Compound; Symmetry; Theory; Average nearest-neighbor distance at the 2-coordinate Co site [Å]
RbCoPBr; Cc; DFT-PBEsol; 2.120